crystal & space group & theory & B$_0$ [GPa] \\
\hline
Sc$_8$As$_4$S$_3$ & C2/m, No. 12 & r²SCAN & 88 \\
In2BiAs & I-42d & PBEsol & 44 \\
Ga$_3$AsTeSe$_2$ & Cm, No. 8 & r2SCAN+rVV10 & 46 \\
pentaniobium trisilicide (Nb$_5$Si$_3$) & I4/mcm, No. 140 & r2SCAN+rVV10 & 209 \\
Th$_5$PSe$_4$ & I4/mmm, No. 139 & r2SCAN+rVV10 & 111 \\
AgCuHgSiS$_4$ & I-4, No. 82 & r2SCAN+rVV10 & 76 \\
Sc4Se3S & P-3m1 & r²SCAN & 94 \\
Cu2CdSiTe2Se2 & C2 & r2SCAN+rVV10 & 63 \\
Ti$_7$Nb$_8$C$_{16}$Bi & P-1, No. 2 & PBEsol & 270 \\
Bi$_2$Mn$_{13}$Al$_4$Ge$_2$O$_{28}$ & C2/m, No. 12 & r2SCAN+U & 138 \\
ThPtGa$_3$ & I4mm, No. 107 & r2SCAN+rVV10 & 124 \\
Nd3Fe3Sc2O12 & Ia-3d & r2SCAN+U & 155 \\
Pd7WSe16 & R-3 & r2SCAN+rVV10 & 101 \\
TaTe$_5$ & Cmcm, No. 63 & r2SCAN+D4 & 21 \\
ScV$_2$O$_6$ & P2$_1$/m, No. 11 & r2SCAN+U & 57 \\
perovskite scandium chromite & - & r²SCAN & 219 \\